Calculations on zinc tin antimonide (P-4m2) with PET-OMat-S (machine-learned potential) yield a minimum optical phonon frequency ω_min at the Γ point (imaginary modes negative) of 43.12 cm^-1.
With PET-MAD-S 1.6 (machine-learned potential), we obtain for MgCaNF (I-4m2) a minimum optical phonon frequency ω_min at the Γ point (imaginary modes negative) of 37.53 cm^-1.
Calculations on mercury(II) sulfide (P6_3mc) (+1.5% biaxial strain in the (0001) plane) with Stillinger-Weber (force field) yield a minimum optical phonon frequency ω_min at the Γ point (imaginary modes negative) of 38.09 cm^-1.
With PET-MAD-S 1.6 (machine-learned potential), we obtain for HfNb4C2N3 (R-3m) a minimum optical phonon frequency ω_min at the Γ point (imaginary modes negative) of 84.14 cm^-1.
With r2SCAN, we obtain for 4H-Ge (P63/mmc) (-1.5% biaxial strain in the (10-10) plane) a minimum optical phonon frequency ω_min at the Γ point (imaginary modes negative) of 49.80 cm^-1.
With r²SCAN+D3(BJ), we obtain for cadmium dichloride (R-3m) a minimum optical phonon frequency ω_min at the Γ point (imaginary modes negative) of 134.6 cm^-1, a one-third of the trace of the high-frequency dielectric tensor of 3.261, a static refractive index n(0) averaged over directions of 1.806 and a double refraction (n_e − n_o) of -0.150. In experiments on it, the refractive index is 1.714 (at 589 nm, least principal value).
With PET-OMat-S (machine-learned potential), we obtain for Bi2Mg2Ca (P-3m1) (+0.5% uniaxial strain along [1-100]) a minimum optical phonon frequency ω_min at the Γ point (imaginary modes negative) of 52.01 cm^-1.
With MACE-MPA-0 (machine-learned potential), we obtain for SrMgPt6O8 (Pm-3) a minimum optical phonon frequency ω_min at the Γ point (imaginary modes negative) of 94.62 cm^-1.
Calculations on SnBi2PbO6 (R32) with MACE-MPA-0 (machine-learned potential) yield a minimum optical phonon frequency ω_min at the Γ point (imaginary modes negative) of -115.6 cm^-1.
With PBE+D3(BJ), we obtain for tetradymite-type Sb2SeTe2 (-1.6% biaxial strain in the (0001) plane) a minimum optical phonon frequency ω_min at the Γ point (imaginary modes negative) of 49.49 cm^-1.
Calculations on defect chalcopyrite zinc selenogallate (-2% biaxial strain in the (001) plane) with PBEsol yield a minimum optical phonon frequency ω_min at the Γ point (imaginary modes negative) of 77.72 cm^-1, a one-third of the trace of the high-frequency dielectric tensor of 8.202 and a static refractive index n(0) averaged over directions of 2.864.
Calculations on ordered Ge0.75Sn0.25 (P-3m1) (-1.6% biaxial strain in the (0001) plane) with SevenNet-l3i5 (machine-learned potential) yield a minimum optical phonon frequency ω_min at the Γ point (imaginary modes negative) of 33.15 cm^-1.
Calculations on GaInSeTe (R3m) with PBE+D3(BJ) yield a minimum optical phonon frequency ω_min at the Γ point (imaginary modes negative) of 41.92 cm^-1.
Calculations on L10 iron palladium with PET-OMat-S (machine-learned potential) yield a minimum optical phonon frequency ω_min at the Γ point (imaginary modes negative) of 193.8 cm^-1.
Calculations on a 2D sheet of cadmium diiodide (+0.75% biaxial strain in its plane) with PET-OMat-S (machine-learned potential) yield a minimum optical phonon frequency ω_min at the Γ point (imaginary modes negative) of 45.34 cm^-1.
Calculations on BeZrSi (P6_3/mmc) (+1.5% biaxial strain in the (10-10) plane) with CHGNet 0.3.0 (machine-learned potential) yield a minimum optical phonon frequency ω_min at the Γ point (imaginary modes negative) of 74.59 cm^-1.
Calculations on dhcp copper (+1% uniaxial strain along [11-20]) with GFN1-xTB (tight binding) yield a minimum optical phonon frequency ω_min at the Γ point (imaginary modes negative) of 47.59 cm^-1.
With MACE-MPA-0 (machine-learned potential), we obtain for Zr2MgCaP4 (P4/mmm) a minimum optical phonon frequency ω_min at the Γ point (imaginary modes negative) of 64.73 cm^-1.
With PET-MAD-S 1.6 (machine-learned potential), we obtain for NiAs-type titanium monoarsenide (P6_3/mmc) (-0.8% biaxial strain in the (0001) plane) a minimum optical phonon frequency ω_min at the Γ point (imaginary modes negative) of 188.6 cm^-1.
Calculations on columbium carbide (P6_3/mmc) with PBEsol yield a minimum optical phonon frequency ω_min at the Γ point (imaginary modes negative) of 70.74 cm^-1.
Calculations on ZnMnO2 (Pmc2_1) with rigid-ion Morse (force field) yield a minimum optical phonon frequency ω_min at the Γ point (imaginary modes negative) of 83.40 cm^-1.
Calculations on In2Ca (Fd-3m) with PBEsol yield a minimum optical phonon frequency ω_min at the Γ point (imaginary modes negative) of 30.90 cm^-1.
With PBEsol, we obtain for ZnHgMgS3 (P3m1) (-0.8% biaxial strain in the (0001) plane) a minimum optical phonon frequency ω_min at the Γ point (imaginary modes negative) of 30.52 cm^-1.
With r2SCAN, we obtain for InGa2Sb3 (I-4m2) a minimum optical phonon frequency ω_min at the Γ point (imaginary modes negative) of 48.55 cm^-1.